Calculated properties

## YPdSn [#157], neutral Sn on the Pd site (next to 3 Sn and 6 Y), supercell size: 27 atoms
GAM results
remark: doubtful: it relaxed to a cell whose proportions differ from the given one's by over 8%
density of states within about 0.4 eV of the Fermi level: 0.491 states/eV per atom

## MgScPd5Pt [#24]
r²SCAN+SOC results
density of states within about 0.4 eV of the Fermi level: 0.791 states/eV per atom

## Au3In4Sb2 [P3m1]
BEEF-vdW results
remark: doubtful
density of states within about 0.4 eV of the Fermi level: 0.358 states/eV per atom

## Pt2CuAl [#139]
PBEsol results
density of states within about 0.4 eV of the Fermi level: 0.257 states/eV per atom